Calculated properties

* tetragonal RuCo3La2P4 [#115]: r2SCAN meta-GGA intensity reflection coefficient at 450 nm 42 %, intensity reflection coefficient at 550 nm 50 %, intensity reflection coefficient at 633 nm 52 %, intensity reflection coefficient at 650 nm 53 %
* rhombohedral Ni8Y3La [#160]: r2SCAN meta-GGA intensity reflection coefficient at 450 nm 55 %, intensity reflection coefficient at 550 nm 60 %, intensity reflection coefficient at 633 nm 58 %, intensity reflection coefficient at 650 nm 58 %
* orthorhombic Au3PdBa4 [#25]: r2SCAN meta-GGA intensity reflection coefficient at 450 nm 35 %, intensity reflection coefficient at 550 nm 40 %, intensity reflection coefficient at 633 nm 43 %, intensity reflection coefficient at 650 nm 44 %
* tetragonal Ir2BaGeB [#107]: r2SCAN meta-GGA intensity reflection coefficient at 450 nm 34 %, intensity reflection coefficient at 550 nm 38 %, intensity reflection coefficient at 633 nm 36 %, intensity reflection coefficient at 650 nm 37 %
* orthorhombic In3Pt4La2 [#64]: r2SCAN meta-GGA intensity reflection coefficient at 450 nm 46 %, intensity reflection coefficient at 550 nm 48 %, intensity reflection coefficient at 633 nm 53 %, intensity reflection coefficient at 650 nm 54 %
* hexagonal Mo3TlSe3 [#176]: r2SCAN meta-GGA intensity reflection coefficient at 450 nm 44 %, intensity reflection coefficient at 550 nm 45 %, intensity reflection coefficient at 633 nm 39 %, intensity reflection coefficient at 650 nm 39 %
* tetragonal TiScN2 [#123]: r2SCAN meta-GGA intensity reflection coefficient at 450 nm 22 %, intensity reflection coefficient at 550 nm 17 %, intensity reflection coefficient at 633 nm 16 %, intensity reflection coefficient at 650 nm 16 %
* tetragonal AgMg14Sc [#123]: r2SCAN meta-GGA intensity reflection coefficient at 450 nm 83 %, intensity reflection coefficient at 550 nm 83 %, intensity reflection coefficient at 633 nm 82 %, intensity reflection coefficient at 650 nm 83 %
* tetragonal Cu2AsTe4 [#111]: r2SCAN+rVV10 intensity reflection coefficient at 450 nm 32 %, intensity reflection coefficient at 550 nm 38 %, intensity reflection coefficient at 633 nm 40 %, intensity reflection coefficient at 650 nm 40 %
* Ag2AuSb [I4/mmm]: r2SCAN meta-GGA intensity reflection coefficient at 450 nm 59 %, intensity reflection coefficient at 550 nm 69 %, intensity reflection coefficient at 633 nm 75 %, intensity reflection coefficient at 650 nm 75 %
* tetragonal BiSn2La [#123]: r2SCAN+rVV10 intensity reflection coefficient at 450 nm 64 %, intensity reflection coefficient at 550 nm 67 %, intensity reflection coefficient at 633 nm 68 %, intensity reflection coefficient at 650 nm 68 %
* orthorhombic AlZn2Y2 [#71]: r2SCAN meta-GGA intensity reflection coefficient at 450 nm 47 %, intensity reflection coefficient at 550 nm 56 %, intensity reflection coefficient at 633 nm 61 %, intensity reflection coefficient at 650 nm 61 %